Computed values

Calculations on a surface N atom (bonded to 3 Si, and to Al of the adsorbate; 0.1 Å below the adsorbate-free surface's top heavy atom) beside reacted AlMe3 (split into CH3Al (on N) and 2 × CH3 (on Si)) on pristine (10-10) facet of β-phase Si3N4 (coverage 0.76 per nm²) with r²SCAN ΔSCF on r²SCAN+rVV10 geometries (remark: its lab check passed, but had no case like this; other products may be lower) yield a N 1s BE (vs. E_vac of the adsorbate-free surface, one-point calibration to experiment) of 404.18 eV, a XPS chemical shift of N 1s from the substrate component of 0.67 eV, an initial-state contribution to the substrate-referenced nitrogen 1s binding-energy shift of 0.73 eV and a screening component of the substrate-referenced nitrogen 1s binding-energy shift of -0.06 eV. Calculations on a surface N atom (bonded to 2 H and 3 Ti; donating 2 H bonds to N; 0.2 Å above the adsorbate-free surface's top heavy atom) beside intact adsorbed CO on TiN(111) slab capped by a complete layer of NH in place of the next N plane (coverage 1.08 per nm²) with PBEsol ΔSCF on r²SCAN+rVV10 geometries (remark: its lab check passed, but had no case like this; an idealized termination; a bond of the surface opens) yield a N 1s core-level binding energy relative to EF (calibrated against one experimental peak) of 398.40 eV and a XPS chemical shift of N 1s from the substrate component of 0.96 eV.